Computed values

According to PBEsol, the (100) surface of BaBi5 (Immm) (10.1 Å film) has a WF of 3.60 eV.

At the PBEsol level, the (001) surface of protactinium(IV) chloride (PaCl4) (I41/amd) (9.4 Å film) shows an E_surf of 0.15 J m⁻².

According to r2SCAN, germanium ditelluride (GeTe2) (P41212) has a volume per atom of 35.0 A^3/atom.

According to LDA, a two-dimensional crystal of ZrS2I2 (C2/m) (4 layers) has an ionization potential (IP) of 6.16 eV.